Relaxed structures from a DFT study of the reaction O-InMe2* + H2O → O-InMe(OH)* + CH4 (co-reactant's ligand exchange; following O-H* + InMe3 → O-InMe2* + CH4; the grafted In is bonded to one O and one OH of the surface) on hydroxylated monoclinic HfO2(-111), with 2.3 terminal OH and 2.3 bridging OH per nm²

They can include metastable forms, forms that only their symmetry keeps from distorting, and reference structures, such as a clean host or a free molecule. Many lattices were held, and may come from another functional. Learned potentials proposed many of the starting structures, and made any amorphous part.

A slab (1 C, 15 H, 36 Hf, 1 In and 79 O atoms), relaxed in r2SCAN+rVV10 with the first 45 atoms held:
132
Lattice="11.8704 0 0 -4.9449 11.0328 0 0 0 27.5" pbc="T T F"
H 5.751 0.775 6.004
H 0.148 4.439 6
H 6.411 8.122 6.001
O 6.536 0.742 6.556
O 0.933 4.409 6.553
O 7.196 8.091 6.554
H 7.313 2.317 6.789
H 1.708 5.995 6.787
H -3.897 9.674 6.787
O 7.827 3.063 7.194
O 2.221 6.74 7.193
O -3.384 10.418 7.194
O 10.59 0.437 7.717
O 4.985 4.115 7.717
O -0.62 7.793 7.717
O 4.18 0.523 7.891
O -1.425 4.201 7.891
O 4.84 7.878 7.891
O 1.743 1.992 8.309
Hf 9.5 2.307 8.263
O 8.008 5.67 8.308
Hf 3.895 5.984 8.263
O 2.403 9.348 8.307
Hf -1.71 9.662 8.263
Hf 6.26 0.164 8.485
O 8.253 0.694 8.528
Hf 3.756 2.563 8.468
Hf 0.655 3.841 8.484
O 2.648 4.372 8.528
Hf -1.849 6.241 8.467
Hf 6.92 7.519 8.484
O -2.957 8.05 8.527
Hf 4.416 9.918 8.467
Hf 0.508 0.409 8.787
Hf 6.774 4.087 8.787
Hf 1.168 7.764 8.787
O 5.817 2.116 9.188
O 0.213 5.793 9.187
O 6.478 9.47 9.187
O -0.556 2.245 9.378
O 5.71 5.923 9.378
O 0.104 9.6 9.378
O 8.502 3.201 9.728
O 2.897 6.879 9.728
O -2.708 10.556 9.728
O 3.695 2.764 10.433
O -1.9 6.446 10.434
O 4.359 10.115 10.434
O 6.607 0.145 10.782
O 1.007 3.83 10.784
O 7.272 7.517 10.789
O 0.206 0.292 10.938
O 6.468 3.979 10.942
O 0.865 7.652 10.936
Hf 5.491 1.981 11.29
Hf -0.109 5.657 11.292
Hf 6.148 9.331 11.29
Hf -0.27 2.278 11.541
Hf 0.386 9.628 11.541
O 4.222 0.41 11.616
O -1.377 4.09 11.613
Hf 5.996 5.963 11.578
O 4.883 7.769 11.609
O 9.626 1.68 11.672
Hf 8.51 3.5 11.748
O 4.02 5.361 11.689
O -1.598 9.038 11.672
Hf -2.699 10.852 11.746
Hf 2.915 7.173 11.759
Hf 8.358 0.119 11.972
Hf 2.753 3.795 11.981
Hf -2.852 7.463 11.982
O 1.764 1.793 12.346
O 8.044 5.481 12.328
O 2.421 9.148 12.352
O 7.236 1.954 12.489
O 1.638 5.636 12.507
O -3.985 9.305 12.536
O 4.537 2.999 12.831
O -1.054 6.686 12.837
O 5.209 10.347 12.842
O -0.286 2.523 13.572
O 5.998 6.236 13.599
O 0.355 9.863 13.576
O 8.808 3.52 13.91
O -2.417 10.877 13.911
O 3.21 7.22 13.964
O 3.073 11.028 14.05
O 2.407 3.645 14.071
O -3.165 7.345 14.085
Hf 1.464 1.691 14.501
Hf 7.715 5.357 14.497
Hf 2.119 9.042 14.5
O 5.585 1.371 14.719
O -0.011 5.068 14.713
Hf -3.632 9.295 14.749
Hf 7.581 1.925 14.775
Hf 4.484 3.202 14.793
Hf 1.992 5.607 14.787
Hf -1.109 6.878 14.8
Hf 5.141 10.589 14.799
O 6.261 8.763 14.861
O 0.242 0.1 14.993
Hf -1.264 3.476 15.027
O 6.497 3.733 14.952
O 0.891 7.449 15.007
Hf -0.608 10.825 15.031
Hf 4.998 7.14 15.182
O 9.652 1.571 15.408
O 4.041 5.198 15.371
O -1.597 8.933 15.445
O 3.256 1.652 15.57
O -2.327 5.336 15.579
O 3.882 9.111 15.561
O 6.759 6.251 16.032
O 0.415 2.724 16.091
O 1.058 10.072 16.099
H 0.933 3.481 16.483
H 1.58 10.831 16.481
O 7.293 1.332 16.714
O 1.689 5.033 16.722
O -3.817 8.901 16.873
H 8.11 1.281 17.219
H 2.493 5.004 17.25
H -2.908 8.943 17.201
O 4.954 7.476 17.339
H 4.443 8.275 17.514
In 7.028 7.241 17.777
H 8.687 6.251 19.653
C 7.773 6.84 19.729
H 7.991 7.781 20.234
H 7.03 6.284 20.3

A slab (1 C, 15 H, 36 Hf, 1 In and 79 O atoms), relaxed in r2SCAN+rVV10 with the first 45 atoms held:
132
Lattice="11.8704 0 0 -4.9449 11.0328 0 0 0 27.5" pbc="T T F"
H 5.751 0.775 6.004
H 0.148 4.439 6
H 6.411 8.122 6.001
O 6.536 0.742 6.556
O 0.933 4.409 6.553
O 7.196 8.091 6.554
H 7.313 2.317 6.789
H 1.708 5.995 6.787
H -3.897 9.674 6.787
O 7.827 3.063 7.194
O 2.221 6.74 7.193
O -3.384 10.418 7.194
O 10.59 0.437 7.717
O 4.985 4.115 7.717
O -0.62 7.793 7.717
O 4.18 0.523 7.891
O -1.425 4.201 7.891
O 4.84 7.878 7.891
O 1.743 1.992 8.309
Hf 9.5 2.307 8.263
O 8.008 5.67 8.308
Hf 3.895 5.984 8.263
O 2.403 9.348 8.307
Hf -1.71 9.662 8.263
Hf 6.26 0.164 8.485
O 8.253 0.694 8.528
Hf 3.756 2.563 8.468
Hf 0.655 3.841 8.484
O 2.648 4.372 8.528
Hf -1.849 6.241 8.467
Hf 6.92 7.519 8.484
O -2.957 8.05 8.527
Hf 4.416 9.918 8.467
Hf 0.508 0.409 8.787
Hf 6.774 4.087 8.787
Hf 1.168 7.764 8.787
O 5.817 2.116 9.188
O 0.213 5.793 9.187
O 6.478 9.47 9.187
O -0.556 2.245 9.378
O 5.71 5.923 9.378
O 0.104 9.6 9.378
O 8.502 3.201 9.728
O 2.897 6.879 9.728
O -2.708 10.556 9.728
O 3.695 2.764 10.433
O -1.9 6.446 10.434
O 4.36 10.116 10.434
O 6.607 0.145 10.782
O 1.007 3.83 10.784
O 7.272 7.517 10.789
O 0.206 0.292 10.938
O 6.468 3.979 10.942
O 0.865 7.652 10.936
Hf 5.491 1.981 11.29
Hf -0.109 5.657 11.292
Hf 6.148 9.331 11.29
Hf -0.27 2.278 11.54
Hf 0.386 9.629 11.541
O 4.222 0.41 11.615
O -1.377 4.09 11.613
Hf 5.996 5.963 11.578
O 4.883 7.769 11.609
O 9.626 1.68 11.672
Hf 8.51 3.5 11.748
O 4.02 5.361 11.69
O -1.598 9.038 11.672
Hf -2.699 10.852 11.746
Hf 2.915 7.173 11.76
Hf 8.357 0.119 11.973
Hf 2.753 3.795 11.982
Hf -2.852 7.463 11.982
O 1.764 1.793 12.346
O 8.044 5.481 12.328
O 2.42 9.149 12.353
O 7.235 1.954 12.489
O 1.637 5.635 12.507
O -3.985 9.305 12.535
O 4.536 2.997 12.831
O -1.054 6.686 12.837
O 5.208 10.347 12.843
O -0.285 2.524 13.572
O 5.999 6.238 13.599
O 0.354 9.863 13.576
O 8.808 3.519 13.91
O -2.417 10.876 13.91
O 3.21 7.221 13.964
O 2.407 3.645 14.072
O -3.164 7.346 14.085
O 3.073 11.029 14.051
Hf 1.464 1.69 14.5
Hf 7.716 5.358 14.497
Hf 2.12 9.042 14.5
O 5.585 1.371 14.722
O -0.01 5.068 14.716
Hf -3.633 9.295 14.748
Hf 7.58 1.926 14.778
Hf 4.484 3.202 14.794
Hf 1.992 5.607 14.788
Hf -1.108 6.878 14.8
Hf 5.14 10.59 14.799
O 6.261 8.764 14.863
O 0.241 0.1 14.991
Hf -1.265 3.475 15.026
O 6.496 3.734 14.952
O 0.891 7.449 15.008
Hf -0.608 10.825 15.031
Hf 4.998 7.139 15.182
O 9.652 1.571 15.41
O 4.041 5.198 15.371
O -1.597 8.934 15.447
O 3.255 1.65 15.57
O -2.326 5.335 15.578
O 3.881 9.112 15.561
O 6.76 6.252 16.031
O 0.415 2.721 16.092
O 1.058 10.072 16.1
H 0.933 3.477 16.484
H 1.579 10.83 16.484
O 7.291 1.339 16.718
O 1.69 5.034 16.724
O -3.817 8.907 16.873
H 8.105 1.29 17.229
H -2.906 8.947 17.197
H 2.495 5.006 17.252
O 4.956 7.478 17.337
H 4.443 8.275 17.514
In 7.03 7.245 17.775
H 8.812 6.53 19.666
C 7.766 6.83 19.728
H 7.183 6.024 20.172
H 7.681 7.724 20.346

A slab (1 C, 15 H, 36 Hf, 1 In and 79 O atoms), relaxed in r2SCAN+rVV10 with the first 45 atoms held:
132
Lattice="11.8704 0 0 -4.9449 11.0328 0 0 0 27.5" pbc="T T F"
H 5.751 0.775 6.004
H 0.148 4.439 6
H 6.411 8.122 6.001
O 6.536 0.742 6.556
O 0.933 4.409 6.553
O 7.196 8.091 6.554
H 7.313 2.317 6.789
H 1.708 5.995 6.787
H -3.897 9.674 6.787
O 7.827 3.063 7.194
O 2.221 6.74 7.193
O -3.384 10.418 7.194
O 10.59 0.437 7.717
O 4.985 4.115 7.717
O -0.62 7.793 7.717
O 4.18 0.523 7.891
O -1.425 4.201 7.891
O 4.84 7.878 7.891
O 1.743 1.992 8.309
Hf 9.5 2.307 8.263
O 8.008 5.67 8.308
Hf 3.895 5.984 8.263
O 2.403 9.348 8.307
Hf -1.71 9.662 8.263
Hf 6.26 0.164 8.485
O 8.253 0.694 8.528
Hf 3.756 2.563 8.468
Hf 0.655 3.841 8.484
O 2.648 4.372 8.528
Hf -1.849 6.241 8.467
Hf 6.92 7.519 8.484
O -2.957 8.05 8.527
Hf 4.416 9.918 8.467
Hf 0.508 0.409 8.787
Hf 6.774 4.087 8.787
Hf 1.168 7.764 8.787
O 5.817 2.116 9.188
O 0.213 5.793 9.187
O 6.478 9.47 9.187
O -0.556 2.245 9.378
O 5.71 5.923 9.378
O 0.104 9.6 9.378
O 8.502 3.201 9.728
O 2.897 6.879 9.728
O -2.708 10.556 9.728
O 3.696 2.765 10.433
O -1.9 6.446 10.434
O 4.36 10.116 10.433
O 6.607 0.145 10.782
O 1.007 3.83 10.784
O 7.272 7.517 10.789
O 0.206 0.292 10.938
O 6.468 3.979 10.942
O 0.865 7.652 10.936
Hf 5.491 1.981 11.29
Hf -0.109 5.657 11.292
Hf 6.148 9.331 11.289
Hf -0.27 2.278 11.54
Hf 0.386 9.629 11.541
O 4.222 0.41 11.614
O -1.377 4.09 11.613
Hf 5.996 5.963 11.578
O 4.883 7.769 11.609
O 9.626 1.68 11.673
Hf 8.51 3.5 11.749
O 4.02 5.361 11.69
O -1.598 9.038 11.672
Hf -2.699 10.852 11.746
Hf 2.915 7.174 11.76
Hf 8.357 0.12 11.973
Hf 2.754 3.795 11.981
Hf -2.852 7.463 11.982
O 1.764 1.793 12.345
O 8.044 5.482 12.329
O 2.42 9.149 12.352
O 7.235 1.954 12.489
O 1.637 5.635 12.507
O -3.985 9.305 12.535
O 4.536 2.997 12.831
O -1.054 6.686 12.837
O 5.208 10.347 12.842
O -0.285 2.525 13.572
O 5.999 6.238 13.599
O 0.354 9.864 13.576
O 8.808 3.52 13.911
O -2.417 10.877 13.91
O 3.209 7.221 13.964
O 3.073 11.029 14.05
O 2.407 3.645 14.071
O -3.164 7.346 14.085
Hf 1.464 1.691 14.5
Hf 7.715 5.358 14.499
Hf 2.119 9.042 14.5
O 5.585 1.372 14.722
O -0.01 5.068 14.715
Hf -3.633 9.296 14.749
Hf 7.58 1.926 14.777
Hf 4.484 3.202 14.794
Hf 1.992 5.607 14.787
Hf -1.108 6.878 14.801
Hf 5.14 10.59 14.799
O 6.26 8.764 14.864
O 0.242 0.101 14.99
Hf -1.265 3.475 15.026
O 6.496 3.734 14.953
O 0.891 7.45 15.007
Hf -0.608 10.825 15.031
Hf 4.996 7.14 15.181
O 9.652 1.572 15.409
O 4.041 5.198 15.37
O -1.597 8.934 15.447
O 3.255 1.651 15.57
O -2.326 5.336 15.578
O 3.881 9.113 15.56
O 6.76 6.254 16.034
O 0.415 2.722 16.091
O 1.058 10.072 16.099
H 0.933 3.478 16.483
H 1.58 10.831 16.483
O 7.292 1.336 16.716
O 1.689 5.033 16.722
O -3.818 8.908 16.872
H 8.107 1.284 17.225
H -2.909 8.95 17.2
H 2.493 5.005 17.251
O 4.946 7.475 17.335
H 4.431 8.272 17.511
In 7.021 7.252 17.777
H 8.744 6.469 19.698
C 7.732 6.872 19.747
H 7.079 6.152 20.239
H 7.74 7.803 20.313
